Simulation summary

Calculations on antipolar orthorhombic (Pbca) HfO2 with Ba on 3.12% of the cation sites and W on 3.12% of the cation sites (stress-free, one quasi-random Hf30BaWO64 cell) with r²SCAN (remark: not checked against measurements) yield an energy above the polar orthorhombic phase (Pca2_1) of -17.5 meV per formula unit.